Computed values

With HSE06 with spin-orbit coupling, we obtain for triclinic GaTe4(NH2) in P1 a band gap with spin-orbit coupling in HSE06 of 1.22 eV, a spin splitting at the valence edge in HSE06 of 147 meV, a spin splitting at the conduction edge in HSE06 of 150 meV, a Rashba coefficient of the conduction edge in HSE06 of 0.78 eV Å, a share of the conduction edge's spins on one axis in HSE06 of 98 % and an overall share of the conduction edge's spins on one axis in HSE06 of 91 %.